crystal; space group; case; method; remark; result
2×1-reconstructed Si(100) slab with both atoms of every dimer singly H-terminated; -; "C atom (in C4H13N2Si; bonded to 3 H and N; one of 4 alike) of the adsorbed product of the step Si-H* + SiH(NMe2)3 → Si-SiH(NMe2)2* + HNMe2, at a coverage of 0.85/nm²"; r²SCAN+rVV10; the product may have lower forms; "shortest C-H bond distance 1.09 Å; longest C–H bond length 1.10 Å; C-N bond distance 1.45 Å; height relative to the topmost heavy atom of the surface before adsorption 2.2 Å"
the reaction CoH(PF3)4(g) + AlI3(g) → CoAl(s) + 4 PF3(g) + 1/2 H2(g) + 3/2 I2(g); -; -; RPBE//rev-vdW-DF2; this method missed its lab check, putting depositions too far uphill; "ΔEel for the reaction 3.10 eV; free energy change of the reaction at 200 °C, 1 bar of each gas 0.02 eV; free energy change of the reaction at 300 °C, 1 bar of each gas -0.56 eV; free energy change of the reaction at 400 °C, 1 bar of each gas -1.13 eV"
addition reaction MoOCl3 + CH3OH → Mo(CH3O)(OH)Cl3 in the gas phase; -; -; transition-state theory with Eckart tunneling on CCSD(T)//ωB97X-D3(BJ); "not checked against measurements; may be far slower at low pressure; its basis overbinds saddles with such heavy atoms, so the barrier is probably too low"; "common logarithm of the high-pressure limiting rate coefficient in cm³ molecule⁻¹ s⁻¹ at 100 °C -24.7; common logarithm of the high-pressure limiting rate coefficient in cm³ molecule⁻¹ s⁻¹ at 200 °C -22.9; common logarithm of the high-pressure limiting rate coefficient in cm³ molecule⁻¹ s⁻¹ at 300 °C -21.5; common logarithm of the high-pressure limiting rate coefficient in cm³ molecule⁻¹ s⁻¹ at 400 °C -20.5"
isolated neutral P–Hf diatomic system; -; ΔE = E_pair − ΣE_atom, lowest electronic state identified; scalar-relativistic Hartree-Fock; not checked against measurements; "E_int at R = 0.25 Å 10076.7 eV; E_int at R = 0.3 Å 6393.4 eV; E_int at R = 0.35 Å 4272.9 eV; E_int at R = 0.4 Å 2969.7 eV; E_int at R = 0.45 Å 2112.9 eV; E_int at R = 0.5 Å 1523.4 eV"
gas-phase reaction BHI2 → BI2 + H; -; -; a collision-limit estimate on ωB97M(2)//PBE0-D3(BJ) with Lindemann falloff; not checked against measurements; common logarithm of an upper bound to k in s⁻¹ at 300 °C, N2 bath gas at 100 Pa -25.9
perovskite SrTiO3; -; (110) film at -3% biaxial strain, space group Imm2, pseudocubic axes a ≤ b, single domain at 0 K and fixed strain; PBEsol; "the same calculation in r2SCAN+rVV10 missed its lab check; functionals disagree on whether it's polar; the cell is polar, so this may be a frozen ferroelectric's response; omits the quantum motion that keeps real SrTiO3 non-polar"; "smallest principal component of the static permittivity tensor 82.5; second-largest principal static dielectric constant 248; static dielectric constant κ along the highest-permittivity principal axis 292"
p(2×2) asymmetric-dimer phase of clean Si0.5Ge0.5(100); -; "C atom (in C2H5; bonded to 2 H and C, and to Si of the surface) of reacted AlEt3 (split into C4H10Al (on Ge) and C2H5 (on Si)), at a coverage of 0.82/nm²"; r²SCAN ΔSCF on r²SCAN+rVV10 geometries; "its lab check passed, but had no case like this; one random arrangement of the alloy; other products may be lower"; C 1s BE (vs. E_vac of the adsorbate-free surface, one-point calibration to experiment) 288.82 eV
the reaction Zn(C2H5)(dmap)* → Zn(dmap)* + C2H5* on Ni(111); -; dmap: 1-dimethylamino-2-propoxide; r²SCAN+rVV10//rev-vdW-DF2; this method puts whole depositions too far uphill; reaction energy with each species adsorbed separately -0.35 eV
Pb-substituted Ruddlesden-Popper Sr3Ti2O7 (2 Pb on Sr sites per 2 f.u.); -; lowest arrangement found, stress-free, space group P-1, the ideal Ruddlesden-Popper cell's axes a ≤ b; PBEsol on r²SCAN+rVV10 geometries; not checked against measurements; "mean Ti Born charge Z* parallel to a 7.05 e; bb component of the Born effective charge tensor averaged over Ti sites 6.49 e; mean Z*cc(Ti) 6.09 e; mean O Born charge Z* parallel to a -3.20 e; bb component of the Born effective charge tensor averaged over O sites -3.04 e; mean Z*cc(O) -3.02 e"
4H-SiC; P63mc; B on C's site next to interstitial F, 4H polytype, charge 0, Cs symmetry, local vibrational mode: the 2nd highest of 2, in a phonon gap; HSE06 at r²SCAN's lattice; its lab check passed, but had no case like this; wave number within the harmonic approximation 691 cm⁻¹
gaseous MoO(OH); -; name: hydroxooxomolybdenum; ωB97M-V without VV10//ωB97X-D3(BJ); -; dipole moment 2.34 D
gaseous WOCl4(OH2); -; name: aquatetrachlorooxotungsten; ωB97M-V without VV10//ωB97X-D3(BJ); not checked against measurements; static electronic polarizability (αxx + αyy + αzz)/3 17.0 Å³
wurtzite GaN; -; Hg_Ga center, μ_tot(q = +1) = 2 μB, μ_tot(q = 0) = 1 μB; DD-r²SCAN; such values missed their lab check; "vertical photoluminescence energy for electron capture at charge +1 2.73 eV; vertical defect-to-conduction-band transition energy, initial charge 0 3.60 eV; vertical PL energy, valence band hole captured by the defect at q = 0 0.09 eV; vertical photoionisation energy for hole release from charge state +1 0.96 eV"
bare monoclinic HfO2(-111); -; reaction Hf(CH3COO)2* + CH3COOH(g) → Hf(CH3COO)3* + H* (on O) at a top Hf atom (originally bonded to 6 O), 1.31 nm² cell; ωB97M-V//r²SCAN+rVV10; "not checked against measurements; a state may be metastable"; ligand uptake energy (negative = exothermic) -2.12 eV
an O dangling bond (backed by two Hf) with added H near the interface of amorphous HfO2 on monolayer WSe2; -; 1.5 Å into the amorphous HfO2 from interface 1; HSE06+D3(BJ); "one site in one model; a lower structure may be missing; not checked against measurements"; passivation reaction energy (negative if exothermic) exchanging atoms with H2 molecules (Fermi level at mid-gap of monolayer WSe2) -0.85 eV
P_Ta in a-Ta36Si14N50; -; average over sites; r²SCAN; "not checked against measurements; a learned potential made the glass; only 1 site gave a value; sites were chosen for an easy hop of the host's atom"; vacancy-mediated migration barrier into an adjacent Ta vacancy 1.89 eV